First-principles data

At the PBEsol level, Li₇NbO₆ in No. 146 (+2% equibiaxial strain in (101̄0)) shows a cell volume per atom of 9.4 Å³ per atom. According to PBE0, Sn2CO2 in I-4m2 has a computed min. direct gap of 1.907 eV.